Computed values

PBEsol gives a supported Mo_5 cluster on bare TiN(100) (unreacted adsorbed state) (remark: the same calculation in r2SCAN+rVV10 missed its lab check) an energy of the heaped or upright form less the flat-lying form of -0.26 eV.
PBEsol gives a 3-atom Ni cluster on θ-TaN(0001), with a full layer of NH in the places of the next N (unreacted with the surface) (remark: the same calculation in r2SCAN+rVV10 missed its lab check; a much lower form may have been missed; rests on an intact structure that is metastable against reacting with the surface; an idealized termination) an energy of the heaped or upright form less the flat-lying form of -1.33 eV.
PBEsol predicts that a 6-atom Pt cluster on Cu(111) (unreacted with the surface) (remark: the same calculation in r2SCAN+rVV10 missed its lab check; a larger cell may hold a lower, longer shape) has an energy of the heaped or upright form less the flat-lying form of 1.29 eV.
PBEsol predicts that a 6-atom Ni cluster on bare α-Al2O3(0001) (unreacted with the surface) (remark: the same calculation in r2SCAN+rVV10 missed its lab check; the flat form isn't level) has an energy of the heaped or upright form less the flat-lying form of 0.52 eV.
r²SCAN+rVV10 predicts that cluster of 6 Ag atoms on Si(111) terminated by a single H on each top Si atom (unreacted adsorbed state) (remark: this method missed its lab check; a larger cell may hold a lower, longer shape; rests on an intact structure that is metastable against reacting with the surface) has an energy of the heaped or upright form less the flat-lying form of -0.09 eV.
RPBE gives a 5-atom Ir cluster on W(110) (unreacted with the surface) (remark: the same calculation in r2SCAN+rVV10 missed its lab check) an energy of the heaped or upright form less the flat-lying form of 3.15 eV.
r²SCAN+rVV10 gives a 4-atom Ir cluster on α-cristobalite SiO2(101) at 4.9 Cl nm⁻² (unreacted adsorbed state) (remark: this method missed its lab check; a much lower form may have been missed; rests on an intact structure that is metastable against reacting with the surface; the flat form may be barely stable, or a saddle; the heaped form may be barely stable, or a saddle) an energy of the heaped or upright form less the flat-lying form of -1.42 eV.
HSE06+D3(BJ)//r²SCAN+rVV10 predicts that In6 cluster adsorbed on monolayer MoS2 (unreacted adsorbed state) (remark: the same calculation in r2SCAN+rVV10 missed its lab check; a larger cell may hold a lower, longer shape) has an energy of the heaped or upright form less the flat-lying form of 0.34 eV.
RPBE predicts that Ru(0001)-supported Al4 cluster (unreacted adsorbed state) (remark: the same calculation in r2SCAN+rVV10 missed its lab check; a larger cell may hold a lower, longer shape) has an energy of the heaped or upright form less the flat-lying form of 1.33 eV.